{"compound": "O diffusion along the coincidence interface of Ir(111) with TiN(001)", "system": "commensurate 16:11 interface supercell, rotated 4.3°, TiN strained 3.6%/0.3%", "method": "DFT-r2SCAN", "remark": "this method missed its lab check; an idealized interface", "activation energy for diffusion along [1̄01] (including any defect formation energy) [eV]": 1.85, "activation energy for diffusion along [12̄1] (including any defect formation energy) [eV]": 1.85, "activation energy difference relative to bulk diffusion, along the easiest direction [eV]": -1.01, "effective boundary activation energy with segregation, Qgb + E_seg, minus the bulk activation energy (lowest-Q direction) [eV]": -3.59}